## antipolar o-ZrO2 (Pbca) with Ti substituted at 12.5% of the cation sites, zero external stress, random alloy modelled by one Zr28Ti4O64 SQS
r2SCAN+rVV10 results
mean Ti charge state from Bader partitioning, positive for electron loss: 2.36 e
mean Zr charge state from Bader partitioning, positive for electron loss: 2.69 e
mean O charge state from Bader partitioning, positive for electron loss: -1.32 e

## antipolar orthorhombic (Pbca) Hf0.5Zr0.5O2 with Ti on 6.25% of the cation sites, clamped to the polar phase's (001) plane at +3% biaxial strain, in its own lowest orientation, one quasi-random Hf15Zr15Ti2O64 cell
r2SCAN+rVV10 results
mean Ti charge state from Bader partitioning, positive for electron loss: 2.34 e
mean Hf charge state from Bader partitioning, positive for electron loss: 2.73 e
mean Zr charge state from Bader partitioning, positive for electron loss: 2.69 e
mean O charge state from Bader partitioning, positive for electron loss: -1.34 e

## polar orthorhombic (Pca21) Hf0.5Zr0.5O2 with Ti on 12.5% of the cation sites, (111) film at 0% biaxial strain, one quasi-random Hf14Zr14Ti4O64 cell
r2SCAN+rVV10 results
mean Ti charge state from Bader partitioning, positive for electron loss: 2.36 e
mean Hf charge state from Bader partitioning, positive for electron loss: 2.73 e
mean Zr charge state from Bader partitioning, positive for electron loss: 2.69 e
mean O charge state from Bader partitioning, positive for electron loss: -1.33 e

## polar orthorhombic (Pca21) ZrO2 with Ti on 6.25% of the cation sites, (111) film at +1% biaxial strain, one quasi-random Zr30Ti2O64 cell
r2SCAN+rVV10 results
mean Ti charge state from Bader partitioning, positive for electron loss: 2.35 e
mean Zr charge state from Bader partitioning, positive for electron loss: 2.69 e
mean O charge state from Bader partitioning, positive for electron loss: -1.33 e

## titanium-doped tetragonal-phase HfO2 (P42/nmc), doping level 6.25% of cation sites, epitaxially strained to the (111) plane of the polar phase at +2% biaxial strain, in its own lowest-energy orientation, single Hf30Ti2O64 SQS
r2SCAN+rVV10 results
remark: the tetragonal cell is distorted, and is tetragonal only on average
mean Ti charge state from Bader partitioning, positive for electron loss: 2.35 e
mean Hf charge state from Bader partitioning, positive for electron loss: 2.73 e
mean O charge state from Bader partitioning, positive for electron loss: -1.36 e

## m-phase Hf0.5Zr0.5O2 (P21/c) with a titanium content of 6.25% of all cations, zero external stress, random alloy modelled by one Hf15Zr15Ti2O64 SQS
r2SCAN+rVV10 results
mean Ti charge state from Bader partitioning, positive for electron loss: 2.35 e
mean Hf charge state from Bader partitioning, positive for electron loss: 2.72 e
mean Zr charge state from Bader partitioning, positive for electron loss: 2.68 e
mean O charge state from Bader partitioning, positive for electron loss: -1.34 e

## polar orthorhombic Hf0.5Zr0.5O2 with Ti substituting for 12.5% of the cations, zero external stress, random alloy modelled by one Hf14Zr14Ti4O64 SQS
r2SCAN+rVV10 results
mean Ti charge state from Bader partitioning, positive for electron loss: 2.36 e
mean Hf charge state from Bader partitioning, positive for electron loss: 2.73 e
mean Zr charge state from Bader partitioning, positive for electron loss: 2.69 e
mean O charge state from Bader partitioning, positive for electron loss: -1.33 e

## m-phase Hf0.5Zr0.5O2 (P21/c) with a titanium content of 9.38% of all cations, zero external stress, random alloy modelled by one Zr15Hf14Ti3O64 SQS
r2SCAN+rVV10 results
mean Ti charge state from Bader partitioning, positive for electron loss: 2.35 e
mean Hf charge state from Bader partitioning, positive for electron loss: 2.72 e
mean Zr charge state from Bader partitioning, positive for electron loss: 2.68 e
mean O charge state from Bader partitioning, positive for electron loss: -1.33 e

## m-phase HfO2 (P21/c) with a titanium content of 18.8% of all cations, zero external stress, random alloy modelled by one Hf26Ti6O64 SQS
r2SCAN+rVV10 results
mean Ti charge state from Bader partitioning, positive for electron loss: 2.35 e
mean Hf charge state from Bader partitioning, positive for electron loss: 2.72 e
mean O charge state from Bader partitioning, positive for electron loss: -1.32 e